Simulation summary

With r²SCAN+rVV10, we obtain for the etch step *WOCl2 + *Cl → WOCl3(g) (the W is an adatom, and takes Cl from the terrace) on W(110) at a terrace loading of 3.5 Cl/nm² (simulation cell with a 1.13 nm² cross-section parallel to the surface) a Bader atomic charge of the reacting chlorine atom in the transition-state structure of -0.63 e.